DFT results

According to r²SCAN, a (001) film of Lu2 O5 Zr1 (approximately 11 Å thick, indexed in the unit cell of the ordered structure) has a calculated min. direct gap of 3.680 eV.
At the r²SCAN+rVV10 level, a neutral manganese-site vacancy in Cl4 Mn1 in C2/c (supercell of 30 atoms) shows an average outward displacement of the defect's nearest neighbors of -0.026 Å and a maximum atomic displacement in the host lattice of 1.802 Å.
At the HSE level, antimony incorporated on the sulfur sublattice (site 1 of 2) in Cu2 Ga2 S3 Te1 in C2 (1-in-12 replacement) shows a calculated maximum gap around the Fermi energy of 0.640 eV and a calculated electronic gap between occupied and empty levels of 0.000 eV.
At the r²SCAN+D4 level, a (11-20)-oriented surface of Bi1 H1 Sr1 Zn1 in P3m1 (film thickness 13.5 Å) shows an E_vac − E_CBM of 2.9 eV.
At the HISS level, Al2 C2 N1 Ti5 in R-3m shows a density of states N(E) averaged over approximately EF ± 0.4 eV of 0.282 states/eV per atom.
At the vdW-DF-cx level, Ba1 O3 Pt1 in C2/m shows an average electron effective mass of 1.09 m_e.
At the r²SCAN+SOC level, Hf3 In4 N8 Zr1 in I4mm (remark: doubtful: it includes the strain energy of another functional's geometry) shows an E_f of -0.8 eV/atom.
According to HSE, palladium incorporated on the iridium sublattice in Al1 Cu1 Ir1 Mg1 in F-43m (1-in-8 replacement) (remark: doubtful) has a density of states N(E) averaged over approximately EF ± 0.4 eV of 0.297 states/eV per atom.
According to HISS, a (010)-oriented surface of Cd3 S3 Te1 Zn1 in Cm (film thickness 6.2 Å) has an E_vac − E_CBM of 3.4 eV.
According to BEEF-vdW, Hf2ZrV2Se10 in C2/m has a density of states N(E) averaged over approximately EF ± 0.4 eV of 0.489 states/eV per atom, a spin polarization P close to the Fermi level of 69.70 % and a highest spin magnetic moment among all atomic sites of 1.291 μB.
At the HSE level, a neutral Cd vacancy (site 1 of 6) in Cd8S7Se in Pmm2 (32-atom cell, from the pure elements) (remark: doubtful: it includes the strain energy of another functional's geometry) shows a formation enthalpy of 5.1 eV.
At the vdW-DF2 level, a (110)-oriented surface of Pt1 Ru2 Ti3 in P4/mmm (film thickness 8.8 Å) shows an E_vac − EF of 4.6 eV.
At the LDA level, a neutral N vacancy (next to 1 B) in AlBN2 in P3m1 (36-atom cell, from the pure elements) (remark: doubtful: it includes the strain energy of another functional's geometry) shows a formation enthalpy of 5.8 eV.
At the HSE level, chlorine incorporated on the tellurium sublattice in a sheet of Si2 Te1 (1-in-8 replacement) shows a calculated electronic gap between occupied and empty levels of 0.000 eV.
At the GGA-PBEsol level, Co6 Mg1 Zn6 in Immm shows a density of states N(E) averaged over approximately EF ± 0.4 eV of 0.810 states/eV per atom, a spin polarization P close to the Fermi level of -54.13 % and a highest spin magnetic moment among all atomic sites of 1.374 μB.
At the HSE level, a (001)-oriented surface of Au6 Ca1 La5 in Immm (film thickness 15.7 Å) (remark: doubtful: it includes the strain energy of another functional's geometry) shows a specific surface energy of 0.7 J m-2.
At the optB88-vdW level, germanium incorporated on the arsenic sublattice (6-fold site) in As3 Sr1 in C2/m (x_Ge = 4.17%) shows a density of states N(E) averaged over approximately EF ± 0.4 eV of 0.127 states/eV per atom.
At the GGA-PBEsol level, oxygen incorporated on the carbon sublattice (next to 5 Nb and 1 Ti) in C2 Nb2 Ti1 W1 in Pm (1-in-8 replacement) shows a substitutional energy of -2.8 eV.
According to r²SCAN+SOC, cesium incorporated on the barium sublattice (10-fold site) in B2 Ba4 N4 O1 in Cmce (1-in-16 replacement) has a calculated maximum gap around the Fermi energy of 3.308 eV and a calculated electronic gap between occupied and empty levels of 0.000 eV.
At the r²SCAN level, a neutral lead-site vacancy in ordered PbSe0.5Te0.5 in I41/amd (supercell of 32 atoms) shows an average outward displacement of the defect's nearest neighbors of 0.059 Å and a maximum atomic displacement in the host lattice of 0.135 Å.
At the r²SCAN level, Au4 In1 in C2/m shows a cell length a of 9.361 Å, a lattice parameter b of 4.151 Å and a unit-cell parameter c of 6.619 Å.
According to HISS, Sn1 Ti2 Zn5 in Pbam has a density of states N(E) averaged over approximately EF ± 0.4 eV of 0.316 states/eV per atom.
According to HISS, a (100)-oriented surface of Al1 Fe5 Mn2 in I4/mmm (film thickness 7.7 Å) (remark: doubtful: it includes the strain energy of another functional's geometry) has a specific surface energy of 0.6 J m-2.
At the GGA-PBEsol level, HfSnS2 in R-3m shows a density of states N(E) averaged over approximately EF ± 0.4 eV of 0.433 states/eV per atom.